Calculated properties

We ran RPBE on rescaled r²SCAN geometries on the He–vacancy complex in Pt (platinum) in Fm-3m, no. 225 (He next to 12 Pt) (remark: not checked against measurements; run without spin, though r2SCAN would give the crystal moments) and found that its interstitial He–vacancy binding energy without zero-point correction (positive = attractive) is 3.62 eV and its trapping energy of interstitial helium at the vacancy (positive if trapping is favourable, including r2SCAN zero-point energy) is 3.64 eV.
We ran r²SCAN on an In atom (bonded to 6 O at 2.09 to 2.23 Å) in indium gallium oxide (amorphous, 3 In per 1 Ga) (defect-free, quenched sample 5) (remark: such values missed their lab check, which had only other elements; a learned potential made the glass) and found that its ¹¹⁵In C_Q is 157 MHz and its quadrupolar asymmetry parameter ηQ is 0.73.
We ran GGA-PBEsol on cation–anion codoped Pca2₁ HfO2 (Y on 3.12% of cation sites, H on 1.56% of anion sites) (stress-free, one quasi-random Hf31YO63H cell, uniform polarization reversal with the polar and spacer layers swapping roles) (remark: not checked against measurements; another path to the same state is lower) and found that its barrier height for polarization switching is 93.0 meV per formula unit.
When the band of the umbrella of CH3 bonded to Al (the lower in wavenumber of 2 such; one mode per cell) at the reacting site after the step O-SiMe3* + Al2Me6 → O-Al2Me5* + SiMe4 (earlier: SiMe3(NMe2) binds at O-H and loses NMe2 as HNMe2) on hydroxylated α-Al2O3(0001), with 15.3 bridging OH per nm² (1.4 nm² cell) is calculated with GGA-PBEsol (remark: not checked against measurements; the product may have lower forms; rough, from few k-points), the absolute IR intensity A per cell (E ∥ surface, both directions summed) is 190 km/mol.
We ran optB88-vdW//rev-vdW-DF2 on the ALD surface step CH3OH* + O* → CH3O* + OH* on Ru(0001) with 5.9 nm⁻² of preadsorbed O (1.02 nm² cell) (remark: not checked against measurements) and found that its ΔE of reaction with adsorbates at infinite separation is 0.33 eV.
When aqueous Si–H oxidation of SiH(OH)2-H with H2O2 as the oxidant (3 further explicit waters, etchant at 1 mol/L, one-step oxidation) is calculated with ωB97M-V/SMD//B3LYP-D4 (remark: this method missed its lab check), the Gibbs energy of activation at 25 °C taken as the largest increase from the reactants or any preceding minimum is 115.8 kJ/mol, the log10 of the pseudo-first-order Eyring rate constant per bond in s⁻¹ at 25 °C and 1 mol/L etchant is -7.5 and the base-10 logarithm of the second-order rate constant per bond in L/(mol·s) from the Eyring equation at 25 °C and infinite dilution is -7.5.
When a Re_Si center in 4H-silicon carbide (4H polytype, charge 0, spin 1/2, on the hexagonal site of Si, about Cs symmetry, nucleus: C with 3 Si at 1.88 Å and 1 Re at 2.00 Å, 2.0 Å from the atom with the most spin, mean of 3 alike) is calculated with HSE (remark: a mean over unlike nuclei or directions), the smallest-magnitude principal component of the carbon-13 HFC tensor is -10.4 MHz, the middle principal component of the carbon-13 HFC tensor (ordered by magnitude) is -15.2 MHz, the ¹³C hyperfine tensor eigenvalue with the largest absolute value is -15.3 MHz and the core-polarization contribution to the ¹³C isotropic hyperfine coupling constant is 0.58 MHz.
We ran PBEsol on r²SCAN geometries on dissolved Ag in TiSi2 in Cmcm (rich limits set by the pure elements or spontaneous vacancies, ignoring other compounds) (remark: the same calculation in r2SCAN missed its lab check) and found that its equilibrium activation energy Q for diffusion via Si vacancies in the Ti-rich limit, measured from its lowest-energy site is 1.04 eV and its Si-rich equilibrium activation enthalpy of diffusion via V_Si, with its most stable site as the zero of energy is 2.05 eV.